DFT results

[GGA-PBEsol] calcium silicide CaSi [#63], atomic site-swapping disorder, long-range order parameter 0.75, where 1 is ordered and 0 random (remark: the lattice partly rebuilt itself on relaxing; a cell changed shape, which a film might not allow): typical spacing from one calcium atom to the closest other calcium atom = 3.46 Å, typical separation of Ca from its nearest Si neighbour = 2.94 Å, typical spacing from one silicon atom to the closest other silicon atom = 2.42 Å